Computed values

A mercury-for-indium substitution in monoclinic Mg2La3In (C2/m) (1 in 4) was studied in r2SCAN, where its average DOS within approximately ±0.4 eV of the Fermi level equals 0.937 states/eV per atom.